Computed values

Compound	Symmetry	System	Functional	Remark	Result
rutile SnO2	P42/mnm	(101) surface, 10.7 Å film	HSE12	doubtful: it includes the strain energy of another functional's geometry	surface energy γ 1.70 J/m²
YScCO	C2/m	-	r²SCAN	-	V/N 15.5 A^3/atom